DFT results

Ge2 Ta1 Ti1 [Amm2, #38], (010) face, 9.1 Å thick film by GGA-PBE -> surface formation energy 1.6 J/m2
antiperovskite Ti3InC [Pm-3m, #221], magnesium incorporated on the indium sublattice, x_Mg = 25% by GGA-PBEsol -> density of states N(E) averaged over approximately E_F ± 0.4 eV 0.668 states/eV per atom